Computed values

| Compound | Case | Method | Remark | Core-level Ga 2p binding-energy shift (relative to its element's mean in the defect-free film) [eV] |
|---|---|---|---|---|
| amorphous In-Ga oxide (In:Ga = 1:1) | Ga atom (neighbours O at 1.83, 1.85 and 1.86 Å; H at 1.64 Å; nearest metal In at 3.17 Å; 1.64 Å from the defect) at an O vacancy holding one H (charge -1; as H on metal; the missing O was bonded to 1 In and 2 Ga; nearest metals Ga at 1.7 Å, In at 2.0 Å, Ga at 3.0 Å, Ga at 3.5 Å and Ga at 3.5 Å) | r2SCAN ΔSCF | not checked against measurements; a learned potential made the glass; it may ionize in a larger cell; metals trap two of the electrons, and in HSE06 such forms are almost never as stable as charge +1; includes a lasting rearrangement of the glass; without the cell's charged background, about 0.2 eV higher per unit of positive charge | 0.66 |